Formula  Space group  Functional  SOC-induced valence-band spin splitting [meV]  Valence-band linear Rashba/Dresselhaus spin-splitting coefficient [eV Å]  Conduction-electron spin splitting [meV]  Spin-splitting coefficient α for conduction electrons [eV Å]
orthorhombic NH4H2PO2  Cmme  r2SCAN with spin–orbit coupling  0.00  0.00  0.00  0.00